First-principles data

B4PAs2Sb (space group R3m), +0.5% biaxial strain in the (11-20) plane | r2SCANh | volume: 14.3 Å³ per atom
Ag₂P₂O₇ (space group C2/m, No. 12) | rVV10 (remark: doubtful: the gap is so narrow that the bands may be crossed or inverted) | theoretical smallest direct gap: 0.267 eV
LiInAs (space group P3̄m1, No. 164), lattice fixed to that of LiInP | PBEsol (remark: doubtful: the gap is so narrow that the bands may be crossed or inverted) | theoretical band gap: 0.14 eV
Ba₂CdIn₂O₆ (space group C2/m, No. 12) | HISS | theoretical smallest direct gap: 3.317 eV | hole mass (harmonic mean over directions): 1.375 m_e